Simulation summary

When LaYAl2O6 (Pmc21) is calculated with r2SCAN, the net magnetization is 0.00 μ_B/atom.
We ran r2SCAN+U on FeVO₃ (#148) and found that its net magnetization is 0.60 μ_B/atom. In the lab, FeVO3 (phase not stated) shows a saturation moment per atom of 0.03 μB (4.2 K, at 11 kG, weak net moment, vibrating coil magnetometer).
When Ca₂YPt₂ (#148) is calculated with r2SCAN, the net magnetization is 0.00 μ_B/atom.
We ran r2SCAN+U+rVV10 on MgHg₂ (#164) and found that its net magnetization is 0.00 μ_B/atom.